Calculated properties

According to r2SCAN+rVV10, SnMgSTe (R3m) (-1.5% biaxial strain in the (0001) plane) has a strain normal to the (0001) plane of 1.834 %.
At the PBEsol level, Al6P5N (P31m) (under biaxial strain of -1.2% in the (0001) plane) shows a strain normal to the (0001) plane of 0.640 %.
According to PBEsol, Co2PdNi3 (P3m1) (under biaxial strain of -1.5% in the (0001) plane) has a strain normal to the (0001) plane of 0.954 %.
According to PBEsol, MoCoAl10 (R-3) (under biaxial strain of +2.4% in the (0001) plane) has a strain normal to the (0001) plane of -1.512 %.
At the PBE+D3(BJ) level, ZrTiS2Se2 (P3m1) (under biaxial strain of -2% in the (0001) plane) shows a strain normal to the (0001) plane of 1.385 %.
At the PBEsol level, Zn6S3SeTe2 (P3m1) (-1.6% biaxial strain in the (0001) plane) shows a strain normal to the (0001) plane of 1.005 %.
At the rev-vdW-DF2 level, 1T-CrSe2 (under biaxial strain of +3% in the (0001) plane) shows a strain normal to the (0001) plane of -2.393 %.
According to PBE, TiMoN2 (P3m1) (under biaxial strain of -1.2% in the (0001) plane) has a strain normal to the (0001) plane of 0.692 %.
At the PBE level, CdMgSSe (P3m1) (under biaxial strain of +1.5% in the (0001) plane) shows a strain normal to the (0001) plane of -1.308 %.
At the LDA level, InSc2AlO6 (R3) (+1% biaxial strain in the (0001) plane) shows a strain normal to the (0001) plane of -0.905 %.
According to PBEsol, YSc6N7 (R-3m) (under biaxial strain of -1.5% in the (0001) plane) has a strain normal to the (0001) plane of 0.704 %.
At the PBE+D3(BJ) level, Ti2S3Te (P3m1) (under biaxial strain of -2% in the (0001) plane) shows a strain normal to the (0001) plane of 0.769 %.
At the PBE+D3(BJ) level, CdI2-type SnSe2 (under biaxial strain of +1.2% in the (0001) plane) shows a strain normal to the (0001) plane of -1.448 %.
According to PBEsol, In5Ga2PAs6 (R3m) (under biaxial strain of -0.75% in the (0001) plane) has a strain normal to the (0001) plane of 0.448 %.
According to PBEsol, Chevrel-phase Mo6PbS8 (under biaxial strain of -1.5% in the (0001) plane) has a strain normal to the (0001) plane of 0.822 %.
According to PBEsol, CoNiCu2 (P3m1) (under biaxial strain of -2.4% in the (0001) plane) has a strain normal to the (0001) plane of 1.528 %.
At the r2SCAN+D3(BJ) level, NbWSSe3 (P3m1) (under biaxial strain of -1% in the (0001) plane) shows a strain normal to the (0001) plane of 0.333 %.
At the PBE+D3(BJ) level, ScVSe2Te2 (P-6m2) (under biaxial strain of +2% in the (0001) plane) shows a strain normal to the (0001) plane of -0.820 %.
At the PBE+D3(BJ) level, Mo2SSe2Te (P3m1) (-0.8% biaxial strain in the (0001) plane) shows a strain normal to the (0001) plane of 0.328 %.
According to PBEsol, Ba3Sr3Mn2N6 (P-6) (under biaxial strain of +3% in the (0001) plane) has a strain normal to the (0001) plane of -2.000 %.
At the PBEsol level, BiRuO3 (R3c) (under biaxial strain of +3% in the (0001) plane) shows a strain normal to the (0001) plane of -2.897 %.
According to r2SCAN, VMo3N4 (P-3m1) (under biaxial strain of +2% in the (0001) plane) has a strain normal to the (0001) plane of -1.104 %.
At the PBEsol level, BiCoO3 (R3c) (+2% biaxial strain in the (0001) plane) shows a strain normal to the (0001) plane of -2.075 %.
At the rev-vdW-DF2 level, GeBiGaTe4 (R3m) (+1% biaxial strain in the (0001) plane) shows a strain normal to the (0001) plane of -1.270 %.